With r2SCAN meta-GGA, we obtain for the point defect Ne_{i} in CuNi3 (space group I4/mmm) a binding energy of one added Ne atom of -7.88 eV, a volume that one added Ne atom takes up of 20.2 Å³ and a change of the cell's net moment with one Ne atom added of 0.56 μB. With r2SCAN meta-GGA, we obtain for the point defect Ne_{i} in InPt5 (space group Cmmm) a binding energy of one added Ne atom of -6.38 eV, a volume that one added Ne atom takes up of 21.2 Å³ and a change of the cell's net moment with one Ne atom added of 0.00 μB. Calculations on the point defect Ne_{i} in ordered NiGe0.5Si0.5 (space group P21/m) with r2SCAN meta-GGA (remark: with the framework broken) yield a binding energy of one added Ne atom of -5.49 eV. Calculations on the point defect Ne_{i} in Co2FeB (space group Pnma) with r2SCAN meta-GGA (remark: with the framework broken) yield a binding energy of one added Ne atom of -7.31 eV. With r2SCAN meta-GGA, we obtain for the point defect Ne_{i} in AlCo14 (space group P42/mnm) (remark: with the framework broken) a binding energy of one added Ne atom of -6.30 eV.